titanium disulfide (space group P-3m1), +1.2% biaxial strain in the (0001) plane / PBE+D3(BJ) / out-of-plane strain ε⊥ for the (0001) orientation -0.484 %
BiInAg (space group Imm2) / BLYP / DOS near EF (about ±0.2 eV) 0.409 states/eV per atom / avg. Fermi velocity vF 10.02 10⁵ m/s / ħω_p (directional average) 7.385 eV / (ρλ)_avg over directions 10.49 10⁻¹⁶ Ω m²